Calculated properties

## PbP7 (P21/c)
DFT-r2SCAN results
average Bader charge of Pb: 0.84 e
average Bader charge of P: -0.12 e